r²SCAN gives Cu2GaO4Sc in No. 164 an electron effective mass of 0.50 m_e. DFT-LDA gives GaO10Sb4V in No. 8 (biaxially strained by -0.8% in the (001) plane) (remark: doubtful) an electron effective mass of 3.07 m_e. GGA-PBEsol predicts that ordered Ga1.5Al0.5O3 in No. 8 (biaxially strained by -1% in the (010) plane) has an electron effective mass of 0.28 m_e. GGA-PBEsol predicts that MgO in R-3m (+1% biaxial strain in the (0001) plane) has an electron effective mass of 0.39 m_e. rSCAN gives In6AlGaSe8 in Amm2 an electron effective mass of 0.43 m_e. GGA-PBE predicts that AgBiI4 in No. 74 (under +1.5% shear between [100] and [001]) (remark: doubtful) has an electron effective mass of 0.41 m_e. GGA-PBE gives C5GeSi6 in No. 157 (biaxially strained by -1% in the (0001) plane) an electron effective mass of 0.35 m_e. DFT-LDA gives B2Ga3N5 in No. 119 (under +4.5% shear between [001] and [110]) (remark: doubtful) an electron effective mass of 0.38 m_e. GGA-PBEsol predicts that BaCaTi2O6 in P4/mmm (+0.5% uniaxial strain along [110]) has an electron effective mass of 0.56 m_e. In the lab, GaP (F-43m) shows an electron mass of 0.254 m_e. GGA-PBEsol predicts that GaP has an electron effective mass of 0.31 m_e. DFT-LDA predicts that ordered LiTa0.5Nb0.5O3 in No. 225 has an electron effective mass of 0.39 m_e. GGA-PBE predicts that Ag2CaO2 in No. 15 has an electron effective mass of 0.95 m_e.